amorphous Ga-Zn oxide (Ga:Zn = 1:2), Zn atom (bonded to 4 O at 1.89 to 2.15 Å), defect-free, quenched sample 7
functional: DFT (r2SCAN)
remark: such values missed their lab check; a learned potential made the glass
quadrupole coupling C_Q of ⁶⁷Zn: 27.1 MHz
field-gradient asymmetry η: 0.73

a-In-Zn-O (cation ratio In:Zn = 1:5), Zn atom (bonded to 4 O; 2.75 Å from the defect) at interstitial H (charge -1; as a hydroxyl; nearest metals Zn at 2.5 Å, Zn at 2.5 Å, Zn at 2.6 Å, Zn at 2.7 Å and In at 2.9 Å)
functional: DFT (r2SCAN)
remark: such values missed their lab check; a learned potential made the glass; it may ionize in a larger cell; metals trap two of the electrons, and in HSE06 such forms are almost never as stable as charge +1; includes a lasting rearrangement of the glass
quadrupole coupling C_Q of ⁶⁷Zn: 11.6 MHz
field-gradient asymmetry η: 0.12

non-crystalline In–Ga–Zn oxide with [In]:[Ga]:[Zn] = 2:1:3, Zn atom (bonded to 5 O; to 4 O without the defect; 4.00 Å from the defect) at an O vacancy (charge 0; the missing O was bonded to 1 Ga and 3 Zn; nearest metals Ga at 1.6 Å, Zn at 1.7 Å, Zn at 1.9 Å, Zn at 2.4 Å and Zn at 3.4 Å)
functional: HSE06 on r²SCAN geometries
remark: such values missed their lab check; a learned potential made the glass; the sign means little, as η is near 1
quadrupole coupling C_Q of ⁶⁷Zn: -9.3 MHz

a-In-Zn-O (cation ratio In:Zn = 1:2), Zn atom (bonded to 5 O; 3.29 Å from the defect) at interstitial H (charge -1; as H on metal; nearest metals In at 1.9 Å, In at 2.0 Å, Zn at 2.8 Å, In at 2.9 Å and Zn at 3.1 Å)
functional: HSE06 on r²SCAN geometries
remark: such values missed their lab check; a learned potential made the glass; usually not the lowest form at this charge
quadrupole coupling C_Q of ⁶⁷Zn: -35.6 MHz

a-In-Zn-O (cation ratio In:Zn = 1:3), Zn atom (bonded to 4 O at 1.98 to 2.04 Å), sample 5, generated by quenching, no defect introduced
functional: DFT (r2SCAN)
remark: such values missed their lab check; a learned potential made the glass; the sign means little, as η is near 1
quadrupole coupling C_Q of ⁶⁷Zn: -15.2 MHz
field-gradient asymmetry η: 0.92